First-principles data

[r2SCAN] SrSbO₃ (space group R3̄) (remark: with spin-orbit coupling): energy relative to competing phases = 141 meV/atom
[r2SCAN+U] Bi2ZnTiO6 (space group I4mm) (remark: with spin-orbit coupling): energy relative to competing phases = 51 meV/atom